Simulation summary

Cs2Na2IrO4 (space group C2/m)
functional: r²SCAN
nearest neighbours (Ir–O): 1.91 Å
nearest neighbours (Na–O): 2.34 Å
nearest neighbours (Cs–O): 2.92 Å

Sr2ZnO3 (space group C2/c, no. 15)
functional: r²SCAN
nearest neighbours (Zn–O): 1.94 Å
nearest neighbours (Sr–O): 2.45 Å

CdAlAsSe (space group R3m)
functional: r²SCAN+rVV10
nearest neighbours (Al–Se): 2.42 Å
nearest neighbours (Al–As): 2.48 Å
nearest neighbours (Cd–As): 2.59 Å

perovskite yttrium manganate
functional: r²SCAN+U
nearest neighbours (Mn–O): 1.91 Å
nearest neighbours (Y–O): 2.25 Å

CdZn2S3 (space group Cc)
functional: r²SCAN
nearest neighbours (Zn–S): 2.33 Å
nearest neighbours (Cd–S): 2.52 Å

BiGaO3 (space group P4mm)
functional: r²SCAN
nearest neighbours (Ga–O): 1.82 Å
nearest neighbours (Bi–O): 2.31 Å

ZrNi4P2 (space group P42/mnm)
functional: r²SCAN
nearest neighbours (Ni–P): 2.24 Å
nearest neighbours (Zr–P): 2.73 Å

Ba2CaP2 (space group P2_1/c, no. 14)
functional: r²SCAN+rVV10
nearest neighbours (Ca–P): 2.77 Å
nearest neighbours (Ba–P): 3.18 Å

BiMnS2Br (space group C2/m, no. 12)
functional: r²SCAN
nearest neighbours (Mn–S): 2.52 Å
nearest neighbours (Bi–S): 2.60 Å
nearest neighbours (Mn–Br): 2.69 Å

Bi2GeSe4 (space group R3m)
functional: r²SCAN+rVV10
nearest neighbours (Ge–Se): 2.65 Å
nearest neighbours (Bi–Se): 2.83 Å

BaCoOS (space group Cmcm)
functional: r²SCAN
nearest neighbours (Co–O): 1.93 Å
nearest neighbours (Co–S): 2.31 Å
nearest neighbours (Ba–O): 2.89 Å

Ca6PdO8 (space group Fm-3m, no. 225)
functional: r²SCAN
nearest neighbours (Pd–O): 2.07 Å
nearest neighbours (Ca–O): 2.36 Å